crystal, space group, case, theory, remark, result
AlSbSe4, C2/m, -, PBEsol, -, computed bandgap 0.00 eV
orthorhombic SnMnSb2O8, "Cmmm, orthorhombic", -, r2SCAN, not the ground state, longitudinal wave speed cL in a polycrystal 6.805 km s⁻¹; shear sound speed (polycrystalline) 3.612 km s⁻¹; ΘD (elastic) 526.7 K
monoclinic GaScLa2O6, "C2/m, monoclinic", -, r2SCAN, -, ΔEf -3.40 eV per atom
Cr4CoNiB4, Pmmm, +2% biaxial strain in the (100) plane, revTPSS, -, mean density of states in a window of roughly ±0.2 eV centred on EF 0.686 states/eV per atom
tetragonal Cu8Au, "I4/mmm, tetragonal", -, MS-B86bl, doubtful: it includes the strain energy of another functional's geometry, ΔEf -0.02 eV per atom
triclinic C8H12O4, "P-1, triclinic", under an applied pressure of 6 GPa, optB88-vdW, -, reciprocal of the direction-averaged inverse hole effective mass 2.086 m_e
tetragonal AlPd3, "I4/mmm, tetragonal", -, RPA@r²SCAN, -, ΔEf -0.61 eV per atom
rhombohedral ScLiO2, "R-3m, rhombohedral", -, HSE06, -, computed bandgap 5.34 eV
orthorhombic Pb3In2Mg3, "Immm, orthorhombic", -, PET-OMAD-S (machine-learned potential), -, ΔEf -0.05 eV per atom
tetragonal HgLiFrSe2, "I-4m2, tetragonal", -, HSE06, -, computed Eg^dir 1.615 eV; median optical excitation energy 6.109 eV
monoclinic CuYGeS3, "P21/m, monoclinic", -, PBEsol, -, frequency of the lowest Γ-point optical mode (negative values denote imaginary frequencies) 59.26 cm-1
cubic CuCo4Ti, "F-43m, cubic", in the unit cell of TiCo4Pt, r2SCAN, doubtful, mean density of states in a window of roughly ±0.2 eV centred on EF 0.967 states/eV per atom; spin polarisation near the Fermi level -50.67 %; Hill shear modulus 58.38 GPa; Young's modulus E in the Hill approximation 155.6 GPa; elastic stiffness c11 211.0 GPa; elastic stiffness c12 127.1 GPa
rhombohedral C4F6, "R-3m, rhombohedral", under biaxial strain of +1% in the (0001) plane, r²SCAN+D3(BJ), without LO-TO splitting, highest Γ-point phonon frequency 2387 cm-1
monoclinic Ni2PtTiSi4, "Pm, monoclinic", -3% [001] uniaxial strain, PBEsol, -, mean density of states in a window of roughly ±0.2 eV centred on EF 0.575 states/eV per atom
orthorhombic In2B2As3Sb, "Fmm2, orthorhombic", -, PBEsol, -, mean density of states in a window of roughly ±0.2 eV centred on EF 0.098 states/eV per atom
hexagonal Ag2Ni7, "P-62m, hexagonal", -, EAM (force field), -, atomic volume 12.9 Å^3/atom